Calculated properties

Compound & Symmetry & Case & Functional & Remark & Result \\
\hline
α-alane (aluminium hydride) & - & conduction electrons & HSE06 with spin–orbit coupling & - & Seebeck coefficient at 900 K (doping 1e+18 per cm³) -497 μV/K; Seebeck coefficient at 900 K (doping 1e+19 per cm³) -302 μV/K; Seebeck coefficient at 900 K (doping 1e+20 per cm³) -128 μV/K \\
triclinic ordered Mn$_{2}$Ga$_{0.5}$Al$_{0.5}$ & #2 & - & r2SCAN & - & rms displacement along one axis at 0 K (Mn) 0.045 Å; rms displacement along one axis at 0 K (Ga) 0.043 Å; rms displacement along one axis at 0 K (Al) 0.052 Å \\
tetragonal YMg$_{2}$ZrAu$_{4}$ & #123 & - & r2SCAN & - & plasma energy 5.6 eV; root mean square Fermi speed 0.67 ×10⁶ m/s; coupling weighted logarithmic mean phonon energy 6.4 meV; coupling weighted root mean square phonon energy 10 meV; lambda times mean square phonon energy 74 meV²; phonon energy below which half of lambda lies 5.7 meV \\
tetragonal ordered In$_{0.5}$Al$_{0.5}$Se & #140 & temperature: 600 K & r²SCAN+rVV10 & - & lattice thermal conductivity (a) 0.50 W/(m K); lattice thermal conductivity (b) 0.50 W/(m K); lattice thermal conductivity (c) 2.9 W/(m K) \\
orthorhombic BaLa$_{2}$S$_{4}$ & #62 & temperature: 300 K & r²SCAN+rVV10 & - & frequency below which heat is carried (50%) 41 cm-1; frequency below which heat is carried (90%) 101 cm-1 \\
schmitterite (uranyl tellurite) & - & - & r²SCAN+rVV10 & has imaginary modes; without LO-TO splitting & highest zone-center phonon frequency 909 cm⁻¹ \\
monazite-type samarium orthophosphate & - & - & r2SCAN & - & isochoric specific heat at 298 K 0.407 J/(g K) \\
triclinic Ba$_{2}$ZnSc(BO$_{3}$)$_{3}$ & #2 & hole transport & HSE06 with spin–orbit coupling & The holes are so heavy that they may hop rather than move in bands, which the calculation assumes & Seebeck coefficient at 900 K (doping 1e+18 per cm³) 823 μV/K; Seebeck coefficient at 900 K (doping 1e+19 per cm³) 625 μV/K; Seebeck coefficient at 900 K (doping 1e+20 per cm³) 426 μV/K; Seebeck coefficient at 900 K (doping 1e+21 per cm³) 226 μV/K \\
orthorhombic HoCoC$_{2}$ & #38 & - & r2SCAN & - & rms displacement along one axis at 0 K (Ho) 0.031 Å; rms displacement along one axis at 0 K (Co) 0.037 Å; rms displacement along one axis at 0 K (C) 0.053 Å \\
Rb3AlO3 & C2/m & holes & HSE06 with spin–orbit coupling & The holes are so heavy that they may hop rather than move in bands, which the calculation assumes & highest power factor over relaxation time (300 K) 6.1 ×10¹⁰ W/(m K² s); highest power factor over relaxation time (600 K) 7.8 ×10¹⁰ W/(m K² s); highest power factor over relaxation time (900 K) 7.4 ×10¹⁰ W/(m K² s) \\
monoclinic InSbSe & #8 & - & r²SCAN+rVV10 & without LO-TO splitting & highest zone-center phonon frequency 202 cm⁻¹ \\
Ag2MnF6 & C2/m & - & r²SCAN+U and HSE06 & has imaginary modes & electronic permittivity 3.20; ionic permittivity 3.33; refractive index 1.79; birefringence 0.039; reflectance below the gap 0.080; electronic polarisability 12.3 Å³ per formula unit \\
HfTeO5 & C2/c & at 600 K & r2SCAN & - & lattice thermal conductivity within one 100 nm grain (a) 7.2 W/(m K); lattice thermal conductivity within one 100 nm grain (b) 3.5 W/(m K); lattice thermal conductivity within one 100 nm grain (c) 3.5 W/(m K) \\
SrPd2Ge2 & I4/mmm & - & r2SCAN & - & rms displacement along one axis at 298 K (Sr) 0.096 Å; rms displacement along one axis at 298 K (Pd) 0.117 Å; rms displacement along one axis at 298 K (Ge) 0.104 Å \\
monoclinic Ti$_{4}$CN$_{3}$ & #13 & - & PBEsol & - & resistivity at 300 K 18 μΩ cm \\
orthorhombic Y$_{3}$AlC$_{3}$ & #51 & - & r²SCAN+rVV10 & - & volume 18 Å³ per atom \\